Computed values

amorphous TiO<sub>2</sub> with 4.1 OH per nm² after the reaction O-H* + MoCp2H2 → O-MoH(C<sub>5</sub>H<sub>5</sub>)<sub>2</sub>* + H<sub>2</sub>, H2 adsorbed, in-plane cell area 1.46 nm² / r²SCAN+rVV10 (remark: one patch of a glass that a learned potential made) / shift in the slab cell's dipole moment caused by adsorption (positive end towards vacuum counted as positive) -0.01 e Å / zero-point energy correction to the adsorption energy 0.04 eV / harmonic entropy change of adsorption, ΔS<sub>ads</sub>(250 °C, 1 bar) -64 J/(mol K)